crystal; symmetry; case; theory; Co displacement from the ideal lattice site [angstrom]
ZnInGaO4; R3m; cobalt substitutional on zinc, ordered model, neutral, 3 unpaired electrons; r2SCAN meta-GGA; 0.06
c-In2O3; -; cobalt substitutional on indium, S6-symmetric In site, charge +1, 1 unpaired electron; r2SCAN meta-GGA; 0.00